Calculated properties

gaseous SiF3(iPr-amd), name: (N,N'-diisopropylacetamidinato)trifluorosilane by G0W0@ωB97X-D3(BJ)//ωB97X-D3(BJ) → negative of the energy of occupied level 13 relative to vacuum, counted from the highest, degenerate levels grouped 14.8 eV, negative of the energy of occupied level 14 relative to vacuum, counted from the highest, degenerate levels grouped 14.9 eV, negative of the energy of occupied level 15 relative to vacuum, counted from the highest, degenerate levels grouped 14.9 eV, negative of the energy of occupied level 16 relative to vacuum, counted from the highest, degenerate levels grouped 15.3 eV, negative of the energy of occupied level 17 relative to vacuum, counted from the highest, degenerate levels grouped 15.5 eV, negative of the energy of occupied level 18 relative to vacuum, counted from the highest, degenerate levels grouped 15.6 eV
gaseous RhCp, name: (cyclopentadienyl)rhodium by G0W0@ωB97X-D3(BJ)//ωB97X-D3(BJ) (remark: not checked against measurements) → negative of the energy of occupied level 13 relative to vacuum, counted from the highest, degenerate levels grouped 17.8 eV, negative of the energy of occupied level 14 relative to vacuum, counted from the highest, degenerate levels grouped 22.3 eV, negative of the energy of occupied level 15 relative to vacuum, counted from the highest, degenerate levels grouped 26.7 eV
gaseous Zr(CF3)Cl3, name: trichloro(trifluoromethyl)zirconium by G0W0@ωB97X-D3(BJ)//ωB97X-D3(BJ) (remark: not checked against measurements) → negative of the energy of occupied level 13 relative to vacuum, counted from the highest, degenerate levels grouped 37.8 eV, negative of the energy of occupied level 14 relative to vacuum, counted from the highest, degenerate levels grouped 39.4 eV, negative of the energy of occupied level 15 relative to vacuum, counted from the highest, degenerate levels grouped 39.8 eV
gaseous MoCl2(NCMe), name: (acetonitrile)dichloromolybdenum by G0W0@ωB97X-D3(BJ)//ωB97X-D3(BJ) (remark: not checked against measurements) → negative of the energy of occupied level 13 relative to vacuum, counted from the highest, degenerate levels grouped 16.0 eV, negative of the energy of occupied level 14 relative to vacuum, counted from the highest, degenerate levels grouped 17.7 eV, negative of the energy of occupied level 15 relative to vacuum, counted from the highest, degenerate levels grouped 24.5 eV, negative of the energy of occupied level 16 relative to vacuum, counted from the highest, degenerate levels grouped 24.5 eV, negative of the energy of occupied level 17 relative to vacuum, counted from the highest, degenerate levels grouped 28.4 eV
gaseous GeCl3(StBu), name: (tert-butanethiolato)trichlorogermane by G0W0@ωB97X-D3(BJ)//ωB97X-D3(BJ) (remark: not checked against measurements) → negative of the energy of occupied level 13 relative to vacuum, counted from the highest, degenerate levels grouped 22.4 eV, negative of the energy of occupied level 14 relative to vacuum, counted from the highest, degenerate levels grouped 22.9 eV, negative of the energy of occupied level 15 relative to vacuum, counted from the highest, degenerate levels grouped 25.0 eV, negative of the energy of occupied level 16 relative to vacuum, counted from the highest, degenerate levels grouped 26.2 eV, negative of the energy of occupied level 17 relative to vacuum, counted from the highest, degenerate levels grouped 26.4 eV
gaseous Mo(C6H6)2, name: bis(benzene)molybdenum by G0W0@ωB97X-D3(BJ)//ωB97X-D3(BJ) (remark: not checked against measurements) → negative of the energy of occupied level 13 relative to vacuum, counted from the highest, degenerate levels grouped 19.4 eV, negative of the energy of occupied level 14 relative to vacuum, counted from the highest, degenerate levels grouped 23.4 eV, negative of the energy of occupied level 15 relative to vacuum, counted from the highest, degenerate levels grouped 25.8 eV, negative of the energy of occupied level 16 relative to vacuum, counted from the highest, degenerate levels grouped 26.4 eV
gaseous SO2Br, name: bromodioxosulfur by G0W0@ωB97X-D3(BJ)//ωB97X-D3(BJ) (remark: not checked against measurements) → negative of the energy of occupied level 13 relative to vacuum, counted from the highest, degenerate levels grouped 20.5 eV, negative of the energy of occupied level 14 relative to vacuum, counted from the highest, degenerate levels grouped 21.1 eV, negative of the energy of occupied level 15 relative to vacuum, counted from the highest, degenerate levels grouped 25.6 eV, negative of the energy of occupied level 16 relative to vacuum, counted from the highest, degenerate levels grouped 32.5 eV, negative of the energy of occupied level 17 relative to vacuum, counted from the highest, degenerate levels grouped 35.1 eV
gaseous BiPh, name: phenylbismuth by G0W0@ωB97X-D3(BJ)//ωB97X-D3(BJ) (remark: not checked against measurements) → negative of the energy of occupied level 13 relative to vacuum, counted from the highest, degenerate levels grouped 15.3 eV, negative of the energy of occupied level 14 relative to vacuum, counted from the highest, degenerate levels grouped 16.4 eV, negative of the energy of occupied level 15 relative to vacuum, counted from the highest, degenerate levels grouped 16.9 eV, negative of the energy of occupied level 16 relative to vacuum, counted from the highest, degenerate levels grouped 17.5 eV, negative of the energy of occupied level 17 relative to vacuum, counted from the highest, degenerate levels grouped 18.5 eV, negative of the energy of occupied level 18 relative to vacuum, counted from the highest, degenerate levels grouped 19.5 eV